{"formula": "orthorhombic MnPtNi4", "sg": "Cmmm, no. 65", "case": "ε = +1.5% along [100], all other strain components zero", "xc": "HSE12s", "net magnetic moment [μB/atom]": 1.44}
{"formula": "tetragonal Zr3Pd4Sb4", "sg": "I-42m, no. 121", "xc": "HSE06", "calculated smallest direct gap [eV]": 1.336}